{"compound": "orthorhombic perovskite bismuth indate", "space_group": "Pna2₁, #33", "method": "HSE06", "computed lowest direct bandgap [eV]": 4.27}